Calculated properties

Calculations on a van der Waals heterobilayer of ZnCl2 (CdI2 structure) on HfS2, antiparallel, in AbC AcB stacking (stacking sequence read from the bottom up, capital letters denote anions, lattice-matched by strain) with HSE06-D3(BJ) on r2SCAN+rVV10 geometries (remark: not checked against measurements) yield a potential step (top vacuum minus bottom vacuum) of 56.2 mV.
With rev-vdW-DF2, we obtain for a bilayer of GaSe-type GaInSe2 (Se-Ga-In-Se from the bottom) in AbbA CbbC stacking (stacking written from the bottom layer up, anion sites capitalized) (remark: not checked against measurements) a potential step (top vacuum minus bottom vacuum) of -384.3 mV, a rigid-layer shear mode frequency of 13.8 1/cm and an interlayer breathing mode of rigid layers of 22.7 1/cm.
With optB86b-vdW, we obtain for a bilayer of PtSSe (S-Pt-Se from the bottom) midway between AbC AbC and AbC BcA stacking (stacking written from the bottom layer up, anion sites capitalized) (remark: not checked against measurements) a potential step (top vacuum minus bottom vacuum) of 1201.3 mV.
Calculations on a bilayer of BiTeCl (Te-Bi-Cl from the bottom) in AbC CaB stacking (sites lettered from the bottom, anions in capitals) with optB86b-vdW (remark: not checked against measurements) yield a potential step (top vacuum minus bottom vacuum) of -2017.8 mV.
With HSE06-D3(BJ) on r2SCAN+rVV10 geometries, we obtain for an antiparallel bilayer of GaSe-type AlSe on GaSe in AbbA BaaB stacking (stacking sequence read from the bottom up, capital letters denote anions, lattice-matched by strain) (remark: not checked against measurements) a potential step (top vacuum minus bottom vacuum) of 17.7 mV.
Calculations on a bilayer of GaSe-type Ga2SSe (Se-Ga-Ga-S from the bottom) on GaSe midway between AbbA BccB and AbbA CaaC stacking (stacking sequence read from the bottom up, capital letters denote anions, lattice-matched by strain) with HSE06-D3(BJ) on r2SCAN+rVV10 geometries (remark: not checked against measurements) yield a potential step (top vacuum minus bottom vacuum) of -215.3 mV.
With HSE06-D3(BJ) on r2SCAN+rVV10 geometries, we obtain for monolayer CdCl2 on monolayer ZrSe2 (parallel, AbC BcA stacking) (stacking sequence read from the bottom up, capital letters denote anions, lattice-matched by strain) (remark: not checked against measurements) a potential step (top vacuum minus bottom vacuum) of 19.4 mV.
Calculations on a Janus H-MoSTe monolayer (Te-Mo-S, S facing up) on a single MoSe2 layer in AbA CaC registry (stacking sequence read from the bottom up, capital letters denote anions, lattice-matched by strain) with optB86b-vdW (remark: not checked against measurements) yield a potential step (top vacuum minus bottom vacuum) of -1272.7 mV, a rigid-layer shear mode frequency of 18.0 1/cm and an interlayer breathing mode of rigid layers of 28.8 1/cm.
With rev-vdW-DF2, we obtain for a bilayer of PtSSe (S-Pt-Se from the bottom) on HfS2 midway between AbC AcB and AbC BaC stacking (sites lettered from the bottom, anions in capitals, strained to a common lattice) (remark: not checked against measurements) a potential step (top vacuum minus bottom vacuum) of 613.2 mV.
With HSE06-D3(BJ) on r2SCAN+rVV10 geometries, we obtain for a PtSSe/SnS2 van der Waals bilayer midway between AbC AbC and AbC BcA stacking, upper PtSSe layer with Se facing SnS2, S facing vacuum and Pt in between (stacking sequence read from the bottom up, capital letters denote anions, lattice-matched by strain) (remark: not checked against measurements) a potential step (top vacuum minus bottom vacuum) of -813.6 mV.
With HSE06-D3(BJ) on r2SCAN+rVV10 geometries, we obtain for a parallel bilayer of MgBr2 on SnSe2 in AbC CaB stacking (stacking sequence read from the bottom up, capital letters denote anions, lattice-matched by strain) (remark: not checked against measurements) a potential step (top vacuum minus bottom vacuum) of 42.4 mV.
With optB86b-vdW, we obtain for a bilayer of GaSe-type Ga2SSe (Se-Ga-Ga-S from the bottom) on SnS2 in AbC CaaC stacking (sites lettered from the bottom, anions in capitals, strained to a common lattice) (remark: not checked against measurements) a potential step (top vacuum minus bottom vacuum) of -232.9 mV.